crystal  system  functional  remark  migration energy E_m for 3D transport [eV]
SiC  N migration by the vacancy mechanism, 3C, on C's site, paired with a vacancy of C, charge +1  RPA+ on r2SCAN's orbitals  this method missed its lab check  4.04